Simulation summary

Q: What does AM05 give for Fe4Se3Te (space group Pmm2) (+2% biaxial strain in the (001) plane)?
A: The net magnetic moment μ is 1.0 μB per atom.